DFT results

| Compound | Space group | Case | Theory | Remark | Result |
|---|---|---|---|---|---|
| SiBr2I2 adsorbed on Si-terminated ZrSi2(021) (axes c < a < b) | - | - | rev-vdW-DF2 | some starts fell apart, so it may be short-lived | d(I_ads–Si_surf), shortest 2.90 Å; d(I_ads–Zr_surf), shortest 3.02 Å; maximum Br-Si bond length within the adsorbate 2.27 Å; maximum Si-I bond length within the adsorbate 2.71 Å |
| α-cristobalite SiO₂(101) surface with 4.9 single silanol groups/nm² | - | reaction Ga-O-H* + AlMe3 → Ga-O-AlMe2* + CH4 (next cycle's ligand exchange; following O-H* + GaMe3 → O-GaMe2* + CH4 and then O-GaMe2* + H2O → O-GaMe(OH)* + CH4 and then O-GaMe(OH)* + H2O → O-Ga(OH)2* + CH4; the grafted Ga is bonded to one O and one OH of the surface), 1.63 nm² surface cell | r²SCAN+rVV10 | the starting surface has a lower form | position of the slab's highest filled level on the vacuum scale prior to the reaction step -7.76 eV; vacuum-referenced LUMO level of the slab prior to the reaction -1.70 eV; out-of-plane dipole moment change per cell from the starting surface to the transition state (outward positive) 0.10 e Å |
| (0001)-oriented hexagonal La₂O₃ with a hydroxylated surface carrying 10.0 OH sites per nm² | - | O atom (in C2H3O2; bonded to C, and to 2 La of the surface; accepting an H bond from O) of the adsorbed product of the step OH* + AcOH → OAc* + H2O, coverage = 0.83/nm2 | r²SCAN ΔSCF on r²SCAN+rVV10 geometries | its lab check passed, but had no case like this; one of several forms of this termination; the surface is metastable, as it has a lower form; the product may have lower forms; a little less sure, as it converged slowly | O 1s binding energy (referenced to the vacuum level of the adsorbate-free surface, calibrated to one measured line) 535.64 eV |
| [Co(C₃H₄N₂)₃(H₂O)₃]2+ (solvent: water) | - | octahedral, quartet, ligand bound by 3 ring N, protonated at ring N ×3; ligand, in any protonation state: imidazole | ωB97M-V/SMD//B3LYP-D4 with no outer waters | - | Co-N(ring) bond order (Wiberg) 0.22; Co–OH2 Wiberg bond index 0.12 |
| MoP | P-6m2 | Zr migration by the vacancy mechanism, on Mo's site, paired with a vacancy of Mo, rich limits set by the pure elements or spontaneous vacancies, ignoring other compounds | optB86b-vdW on r²SCAN geometries | the same calculation in r2SCAN missed its lab check; a structure wasn't relaxed in its final electronic state; diffusion in real samples may be far faster | Q with thermal equilibrium vacancies (Mo-rich limit) 6.18 eV; Q with thermal equilibrium vacancies (P-rich limit) 4.81 eV |
| N solute at the Σ9 (114)[11̄0] STGB in fcc Rh | - | 0.82 at/nm² of solute | DFT-r2SCAN | this method missed its lab check | segregation energy at the most favorable segregation site, referenced to the lowest-energy bulk Rh site (negative means segregation is favorable) -1.25 eV |
| W2C | P-31m | Sb migration by the interstitial mechanism | RPBE on r²SCAN geometries | not checked against measurements; a lower, disordered structure isn't counted | activation energy for migration within the (001) plane 0.80 eV; upper bound on the migration barrier for three-dimensional diffusion 2.82 eV; solution energy at the highest saddle point, relative to bulk Sb 9.19 eV |
| a shorted capacitor of polar (Pca21) Hf0.5Zr0.5O2 (001) between Ti-ended TiN(111) electrodes | - | 8 cation planes thick, ordered alloy, rock-salt TiN strained to fit the film, abrupt single-domain model, polarization counted from cubic fluorite, with 1/2 O removed and 1/2 N added for each outermost cation at its top interface, polarized toward the top interface | HSE06 band edges on the r²SCAN+rVV10 line-up | this method missed its lab check; the film became distorted at an interface | electron Schottky barrier height with polarization pointing away from the interface 1.42 eV; electron Schottky barrier height with polarization pointing toward the interface 0.96 eV; hole injection barrier at the electrode from which the polarization points away 4.33 eV; p-type Schottky barrier with polarisation pointing towards the interface 4.79 eV |